First-principles data

When cyclo-CCHCHCHCH_ads at the Mo(110) surface is calculated with RPBE//rev-vdW-DF2 (remark: the same calculation in rev-vdW-DF2 missed its lab check), the ΔE$_{form}$ (ref. CH$_4$(g) and H$_2$(g)) is 5.64 eV.